{"formula": "Mg3NiO4", "sg": "Pm-3m", "case": "temperature: 600, mass of: Ni, mass: 24.3", "xc": "Boltzmann equation in r2SCAN+U, with Ni's mass set to 24.3", "remark": "without scattering by spins", "b-axis κ_L at 600 K (r2SCAN+U, phonon BTE, one element's mass altered) [W/m·K]": 26.12, "c-axis lattice thermal conductivity at 600 K from the Boltzmann transport equation in r2SCAN+U with the atomic mass of one element modified [W/m·K]": 26.12}